Calculated properties

amorphous SiO2 with 4.1 OH per 100 Å² of surface, reaction O-H* + NiCp2 → O-Ni(C5H5)* + CpH (NiCp2 = bis(cyclopentadienyl)nickel) at a full inhibitor layer of (dimethylamino)trimethylsilane (bound by SiMe3(NMe2) + H* → SiC3H9* + C2H7N; 2.8 per nm²), less one molecule per cell,, surface cell area 1.45 nm², p = 10 Pa by transition-state theory on optB88-vdW//r²SCAN+rVV10 (remark: not checked against measurements; one patch of a glass that a learned potential made; the slab has a lower form; with estimated vibrations) → log10(net TOF / s⁻¹) at 150 °C, without competing reactions -4.7, log10(net TOF / s⁻¹) at 250 °C, without competing reactions -3.9, log10(net TOF / s⁻¹) at 350 °C, without competing reactions -3.3